Re2O7 (P212121) | r2SCAN + spin-orbit coupling | spin splitting ΔEVB: 0.00 meV | magnitude of the conduction-band spin splitting: 7 meV
orthorhombic perovskite thulium nickelate | r2SCAN+U | per-atom electron population of the occupied Tm(5d) states: 1.2 | barycentre of the filled part of the Tm 5d band referenced to the Fermi energy: -3.72 eV | per-atom electron population of the occupied Ni(3d) states: 8.1 | barycentre of the filled part of the Ni 3d band referenced to the Fermi energy: -3.78 eV | per-atom electron population of the occupied O(2p) states: 5.0 | barycentre of the filled part of the O 2p band referenced to the Fermi energy: -3.12 eV